First-principles data

amorphous mixed oxide of indium, gallium and zinc in the atomic proportions 5:1:6, O atom (bonded to 2 In and 1 Zn; 2.66 Å from the defect) at an O vacancy (charge +2; the missing O was bonded to 2 In and 2 Zn; nearest metals Zn at 2.1 Å, In at 2.2 Å, In at 2.6 Å, Zn at 2.8 Å and Zn at 3.1 Å)
functional: DFT (r2SCAN)
remark: not checked against measurements; a learned potential made the glass; without the cell's charged background, about 0.2 eV higher per unit of positive charge; with the core hole its sign may differ
O 1s binding energy shift without final-state effects, relative to the O average in the defect-free film: 0.12 eV
defect-induced initial-state shift in the O 1s binding energy of the same atom: 0.49 eV

ruthenium metal (Ru) (P63/mmc), ordered alloy with Os on 1 of 16 Ru sites, neutral Ru15Os cell of symmetry P-6m2, in tension along [0001], other stresses relaxed
functional: DFT (r2SCAN)
true tensile stress at 1% strain: 5.84 GPa
true tensile stress at 2.5% strain: 14.1 GPa
true tensile stress at 5% strain: 26.5 GPa
true tensile stress at 7.5% strain: 37.1 GPa
true tensile stress at 8.8% strain: 41.4 GPa
true tensile stress at 10% strain: 44.5 GPa

diamond cubic silicon (Fd-3m), complex formed by a Li interstitial and a substitutional Au impurity, charge +1, spin 3/2, about C3v symmetry, nucleus: Si with 3 Si at 2.34 Å and 1 Au at 2.42 Å, 2.42 Å from the atom with the most spin
functional: DD-PBE0 on HSE06 geometries
remark: the ground state is unsure; the isotropic part lacks core polarization
²⁹Si isotropic hf coupling (A_xx + A_yy + A_zz)/3: -8.28 MHz
axial spin-dipolar term b of the ²⁹Si A-tensor (A∥ = a_iso + 2b): -9.08 MHz

t-phase ZrO2 (space group P42/nmc), clamped to the polar phase's (101) plane at -2% biaxial strain, in its own lowest orientation
functional: HSE06 on r²SCAN+rVV10 geometries
remark: the same calculation in r2SCAN+rVV10 missed its lab check
relative energy (polar Pca2_1 film = 0): 28.0 meV per formula unit

a shorted capacitor of polar (Pca21) Hf0.5Zr0.5O2 (111) between Pt(111) electrodes, 6 cation planes thick, ordered alloy, fcc Pt strained to fit the film, abrupt single-domain model, polarization counted from cubic fluorite, polarized from bottom to top, with one O vacancy just under cation plane 6 from the bottom (by its place in the cubic fluorite), on a site that is fourfold in the bulk, one per 45 Å², neutral cell
functional: r²SCAN+rVV10
remark: not checked against measurements; an electrode reconstructed; includes a slide or shear of the stack; includes the electrode's rearranging
VFE (uncorrected, relative to O2 at 0 K): 5.15 eV

a-In-Ga-O (cation ratio In:Ga = 2:1), Ga atom (bonded to 5 O; 3.02 Å from the defect) at an O vacancy holding two H (charge 0; as two H on metals; the missing O was bonded to 1 In and 2 Ga; nearest metals Ga at 1.9 Å, Ga at 2.0 Å, In at 2.5 Å, In at 3.1 Å and In at 3.3 Å)
functional: HSE06 on r²SCAN geometries
remark: such values missed their lab check; a learned potential made the glass; the sign means little, as η is near 1
C_Q (e²qQ/h) of ⁷¹Ga: 15.0 MHz

alpha-aluminium oxide (R-3c), complex formed by an O vacancy defect and Al-site Hf, charge 0, spin 1/2, about C1 symmetry, nucleus: O with 4 Al at 1.86 to 2.02 Å, 3.01 Å from the atom with the most spin
functional: hybrid DFT (HSE06)
atomic p spin population ρ_p (PAW sphere): 0.016 electrons

HfO2 (Pca21), C on O's site next to Sr on Hf's site, charge -2, at a 4-fold site of O, C1 symmetry
functional: HSE06 at r²SCAN's lattice
C-O bond distance at the defect site: 1.579 Å

Ni(CO)3 adsorbed on Al-terminated Ni2Al3(10-11)
functional: rev-vdW-DF2
remark: a bond is so stretched that an adsorbate may be little more than its pieces; some starts fell apart, so it may be short-lived
shortest Ni–Al bond length between adsorbate and surface: 2.51 Å
shortest C–Al bond length between adsorbate and surface: 1.95 Å
shortest O–Al bond length between adsorbate and surface: 1.91 Å
Ni-C bond length of the adsorbed species: 1.78 Å
r_max(C–O), adsorbate-internal bonds: 1.46 Å

the reaction Ni(CH2CHCH2)Cp(g) + 44/5 O2(g) → Ni(s) + 8 CO2(g) + 17/5 H2(g) + 8/5 H2O(g)
functional: r²SCAN+rVV10//rev-vdW-DF2
remark: this method missed its lab check, putting depositions too far uphill
electronic reaction energy ΔE_r: -36.03 eV
Gibbs reaction energy at 200 °C, all gases at 1 bar each: -37.87 eV
Gibbs reaction energy at 300 °C, all gases at 1 bar each: -38.19 eV
Gibbs reaction energy at 400 °C, all gases at 1 bar each: -38.53 eV

α-cristobalite SiO2(101) with a single-silanol density of 4.9 nm⁻², band of the O-H stretch of weakly hydrogen-bonded OH bonded to Si (one mode per cell) at the reacting site after the step Si-O-H* + HfCl4 → Si-O-HfCl3* + HCl (earlier: SiCl4 binds at O-H and loses Cl as HCl, then H2O replaces the grafted group's Cl with OH, releasing HCl (three times)), 1.6 nm² cell
functional: r²SCAN+rVV10
remark: not checked against measurements; the product may have lower forms
infrared intensity I_⊥ (per cell, field perpendicular to the surface plane): 110 km/mol

rutile (titania), H interstitial, net spin 0 μB at charge +1 and 1 μB at charge 0
functional: hybrid DFT (HSE06)
remark: depends on the cell's size; the host also self-traps holes; such energies were too low in their lab check
vertical transition energy for radiative hole capture, initial charge state 0: 2.18 eV

a-In-Zn-O (cation ratio In:Zn = 1:1), O atom (bonded to 4 In; 2.86 Å from the defect) at interstitial H (charge +1; as a hydroxyl; nearest metals Zn at 2.2 Å, In at 2.6 Å, In at 2.7 Å, In at 2.7 Å and In at 2.9 Å)
functional: LAK on r²SCAN geometries
remark: such values missed their lab check; a learned potential made the glass
¹⁷O quadrupole coupling constant (C_Q): -2.42 MHz

hexagonal lanthanum(III) oxide (P-3m1), La-site Ti, net spin 1 μB at charge 0 and 0 μB at charge -1, in a metastable form at charge -1
functional: DFT (r2SCAN)
remark: such energies were too low in their lab check
vertical photoionisation energy for electron release from charge state -1: 0.93 eV

cubic aluminum (Al) (Fm-3m), vacancy-mediated migration of Rh, on Al's site, paired with a vacancy of Al
functional: DFT (r2SCAN)
Rh magnetic moment in the lowest-energy configuration: 0 Bohr magnetons
relaxation volume in the lowest-energy state: -11.3 Å^3
d_min(Rh-Al) in the lowest-energy configuration: 2.65 Å

gas-phase reaction Ru(Me-amd)2 + H2O → Ru(OH)(Me-amd) + HMe-amd, Me-amd: N,N'-dimethylacetamidinato
functional: transition-state theory on ωB97M(2)//PBE0-D3(BJ)
remark: not checked against measurements; the saddle lies below the separated products; the barrier from the reactants' complex may be much higher
log10(k′/s⁻¹), with k′ the pseudo-first-order rate constant at 100 Pa co-reactant and 300 °C: -2.7
log10(k′/s⁻¹), with k′ the pseudo-first-order rate constant at 100 Pa co-reactant and 400 °C: -0.8